1. LaSbO4 (Cmc21): PBE (remark: doubtful: it includes the strain energy of another functional's geometry) formation enthalpy -2.0 eV per atom
2. Zr3C2 (R3m), point defect Si_C (site 1 of 2), 7.14% Si doping: LDA (remark: doubtful: the average over energy may be far from the value at the Fermi level itself, and can even change the other way) D(E) averaged from about 0.4 eV below to about 0.4 eV above E_F 0.483 states/eV per atom
3. trigonal Te, (0001)-oriented surface, 11.9 Å thick: PBEsol γ_surf 0.3 J/m^2
4. La8O4SeS7 (Pm): vdW-DF-cx (remark: doubtful: it includes the strain energy of another functional's geometry) mixing enthalpy with respect to Pnma La2OS2 and Pnma La2OSe2 -5.573 meV/atom